zincblende aluminum arsenide [F$\bar{4}$3m, #216], +3% uniaxial strain along [110], other dimensions held
functional: LDA
energy relative to the unstrained cell: 8.310 meV/atom
uniaxial stress, positive in tension: 3.888 GPa

fluorite-type AuIn$_2$, -0.8% biaxial strain in the (001) plane
functional: PET-OMat-S (machine-learned potential)
energy relative to the unstrained cell: 0.727 meV/atom
mean in-plane stress, positive in tension: -0.625 GPa

rocksalt lead selenide, -2.4% biaxial strain in the (001) plane
functional: LDA
energy relative to the unstrained cell: 16.65 meV/atom
mean in-plane stress, positive in tension: -4.464 GPa

zincblende gallium arsenide, +1.2% uniaxial strain along [110]
functional: PBEsol
energy relative to the unstrained cell: 1.069 meV/atom
uniaxial stress, positive in tension: 1.275 GPa